DFT results

Compound; System; Functional; Remark; BE(C 1s) relative to E_vac of the surface prior to adsorption (single-line experimental calibration) [eV]
monoclinic HfO2 with a fluorinated (001) face carrying bridging fluorine at an areal density of 7.6 nm⁻²; "C atom (in C5HF6O2; bonded to 3 F and C; C-F 1.33 to 1.34 Å, C-C 1.54 Å) of reacted hexafluoroacetylacetone (enol) (split into C5HF6O2 (on Hf) and H (on O)), 0.95 nm⁻² coverage"; r²SCAN ΔSCF on r²SCAN+rVV10 geometries; "its lab check passed, but had no case like this; one of several forms of this termination; the surface is metastable, as it has a lower form; other products may be lower"; 298.02
α-cristobalite SiO2(101) with 4.9 F per nm²; "C atom (bonded to 2 H, N and C; C-N 1.49 Å, C-C 1.52 Å) of intact adsorbed Hf(NEtMe)4, coverage 0.61 per nm²"; PBEsol ΔSCF on r²SCAN+rVV10 geometries; its lab check passed, but had no case like this; 291.81